Simulation summary

Hf<sub>2</sub>ZrCN (R3m)
functional: SevenNet-0 (machine-learned potential)
bulk modulus K: 179 GPa

InGa5P3SbAs2 (Pm)
functional: PET-OMat-S (machine-learned potential)
modulus of rigidity (Hill average): 37.06 GPa
modulus of elasticity (Hill average): 92.09 GPa
highest Γ-point phonon frequency of the simulation cell: 345.6 cm⁻¹
alloy formation enthalpy from the Pm parent compounds InGa<sub>5</sub>P<sub>3</sub>As<sub>3</sub> and InGa<sub>5</sub>P<sub>3</sub>Sb<sub>3</sub>: 6.895 meV/atom

zircon-type BiVO<sub>4</sub> (110), 5.2 Å film
functional: PBEsol
EA: 4.53 eV

TiVSi<sub>4</sub> (110) (F222), 6.1 Å film
functional: WC
remark: doubtful: it includes the strain energy of another functional's geometry
surface energy: 2.71 J m⁻²

greenockite (CdS), (11-20) surface, 6.2 Å film
functional: PBEsol
average distance from each atom to its closest neighbor: 2.471 Å
slab thickness d between the centres of the outermost atoms: 4.397 Å
minimum nearest-neighbour distance: 2.441 Å

rock-salt TiN (001), 6.4 Å film
functional: PW91
mean density of states in a window of roughly ±0.2 eV centred on E<sub>F</sub>: 0.417 states/eV per atom

MoGeSi (C2/m)
functional: PBEsol
minimum nearest-neighbour distance: 2.582 Å

ordered MoSe<sub>1.5</sub>Te<sub>0.5</sub> (P3m1), nitrogen-for-selenium substitution (N<sub>Se</sub>) (site 3 of 3), under -1.5% of biaxial strain in the (0001) plane, 1 in 12
functional: LDA
remark: doubtful
cell spin magnetic moment: 0.000 Bohr magnetons
maximum local spin moment: 0.000 Bohr magnetons